DFT results

When a (31̄2̄1)-oriented surface of molybdenum nickel germanide Mo₃NiGe₄ (R3) (spin-paired calculation) is calculated with PBEsol, the surface energy is 1.79 J/m².
We ran the study of a defect in DD-RSH-CAM (with r²SCAN+rVV10's lattice and size correction) on S_Cl in Si₂AsPCl₂ (P3) and found that its defect's donor level by DD-RSH-CAM, below the conduction-band bottom is 2.63 eV, its defect's acceptor level by DD-RSH-CAM, above the valence-band top is 2.17 eV and its defect's deepest level by DD-RSH-CAM, from the nearer band edge is 2.09 eV.
We ran G0W0@r²SCAN (with r²SCAN's spin-orbit coupling added) on ordered AlSb₀.₅As₀.₅ (P3m1) and found that its calculated least direct gap by G0W0 with spin-orbit coupling is 1.14 eV and its calculated excess of the least direct gap over the band gap by G0W0 with spin-orbit coupling is 0.00 eV.
When the Nb-Ni-Ir compound Nb₃NiIr₄ (I4/mmm) is calculated with BEEF-vdW, the magnetic moment is 0.00 μB per atom.
When MgB4 (Pnma) is measured, the density is 2.495 g/cm³ (pycnometry). We ran r²SCAN+rVV10 on the magnesium boride MgB₄ (C2/m) and found that its density is 2.53 g/cm³, its energy above competing phases is 15 meV/atom, its cohesive energy is 5.56 eV/atom and its states at Fermi level is 0.02 per eV per atom.
We ran r²SCAN+U on AlWO4 (P21/c) and found that its largest atomic moment is 0.42 μB, its magnetisation is 0.00 T and its lead of parallel spins over the best other order is -26.1 meV per magnetic atom.
We ran r²SCAN+rVV10 on the vanadium sulfide VS₃ (P2₁/m) and found that its volume is 17.8 Å³ per atom.
We ran r²SCAN+rVV10 on ordered ZnTe₀.₅S₀.₅ (I4̄2d) and found that its magnetic moment is 0.00 μB per atom.
When the palladium aluminum tantalum selenide Pd₃AlTaSe₄ (P4̄3m) is calculated with r²SCAN, the density is 7.32 g/cm³, the energy above competing phases is 430 meV/atom and the cohesive energy is 4.11 eV/atom.
When Cu₂SiO₃ (Cmc2₁) is calculated with B3LYP, the calculated least direct gap is 3.23 eV, the density is 4.19 g/cm³ and the energy above competing phases is 124 meV/atom.
We ran r²SCAN on the calcium yttrium niobium oxide CaY₆Nb₆O₁₈ (R3̄) and found that its magnetic moment is 0.00 μB per atom.
When Li2AcInSe4 (I-42m) is calculated with a fit to the RPA's screening (on r²SCAN's bands), the inverse range of the screening is 1.19 Å⁻¹.
When Sr₂MgHgP₂F₂ (P4̄m2) is calculated with G0W0 with spin-orbit coupling, the calculated band gap is 2.14 eV.
When a (1̄11)-oriented surface of thorium uranium hafnium phosphide Th₂U₂Hf₅P₁₀ (P1̄) is calculated with r²SCAN, the work function is 3.97 eV.
When Pd4InBi7 (P-43m) is calculated with r²SCAN, the shear modulus is 15 GPa and the Young's modulus is 43 GPa.
When a (113)-oriented surface of Zr-Pt-Al compound ZrPt₅Al (P4/mmm) is calculated with r²SCAN, the surface energy is 2.04 J/m².
We ran r²SCAN on the lithium thorium germanide Li₂ThGe₂ (I4/mmm) and found that its shear modulus is 46 GPa and its Young's modulus is 111 GPa.
When the Ni-In-Ga compound Ni₃InGa₂ (P6/mmm) is calculated with r²SCAN, the volume is 15.0 Å³ per atom.
When the (321) surface of La5Y3O12 (I213) is calculated with r²SCAN, the surface energy is 1.27 J/m².
We ran r²SCAN+rVV10 on Ac₃Sb₂N (Pnma) and found that its density is 7.69 g/cm³, its energy above competing phases is -14 meV/atom and its cohesive energy is 5.12 eV/atom.
When an isolated O solute atom in scandium tantalum nitride ScTa₂N (I4/mmm) is calculated with r²SCAN, the heat of solution of O on N's site is -6.56 eV, the heat of solution of O on N's site at saturation is 0.45 eV and the change of volume by one atom of O on N's site is -1.1 Å³.
We ran HSE06 on CaMg(AsO₄)(OH) (P2₁2₁2₁) and found that its calculated band gap is 5.97 eV.
When the tungsten copper silicide W₂₅CuSi₄₉ (I4mm) is calculated with r²SCAN, the formation energy is -0.29 eV per atom.
We ran r²SCAN on the Pt-Cu-Al compound Pt₄Cu₄Al (I4/mmm) and found that its bulk modulus is 203 GPa.